Computed values

compound  space group  case  functional  electron density-of-states effective mass (HSE06) [mₑ]
BiMgZnInO6  R3, no. 146  carriers: electrons  HSE06 with spin-orbit coupling where it matters, at 300 K  0.28